Simulation summary

SrIn₅ (space group #191), neutral Sr vacancy, 36-atom simulation cell; r2SCAN+rVV10 (remark: doubtful); electronic DOS in a window of about ±0.4 eV centered on the Fermi energy: 0.456 states/eV per atom
Ti₄CrAlC₂ (space group #187); PBEsol (remark: without LO-TO splitting); highest-frequency Γ mode without LO–TO splitting: 647 cm-1
NiAu₂Zn (space group #123), neutral Au-on-Zn antisite defect, 32-atom simulation cell, with respect to the elemental phases; N12 (remark: doubtful: it includes the strain energy of another functional's geometry); defect formation energy: 1.02 eV
SrLaCoH₆ (space group #216), (110) surface plane, slab thickness = 5.1 Å; PBEsol+DMFT; largest long-lived d-shell local moment in the paramagnetic state: 0.279 μ_B; largest instantaneous d-electron local moment: 1.310 μ_B; quasiparticle mass enhancement factor m*/m_b: 1.123
Ru₂RhAl₃ (space group #123), (110) surface plane, slab thickness = 6.3 Å; HSE06 (remark: doubtful: it includes the strain energy of another functional's geometry); γ_surf: 2.42 J/m²
U₂SbN₂ (space group #164), (112̄0) surface plane, slab thickness = 7.6 Å; LDA; net magnetization: 0.52 μB per atom
SnMoSe₄ (space group #8), sheet, layer count 1; r2SCAN+rVV10; electronic DOS in a window of about ±0.2 eV centered on the Fermi energy: 0.342 states/eV per atom
ordered InP₀.₇₅Sb₀.₂₅, (11-20) film, around 11 Å thick, {110} surface in the parent cubic setting, substitutional As on the outermost Sb sites; HSE12s; calculated energy band gap: 1.25 eV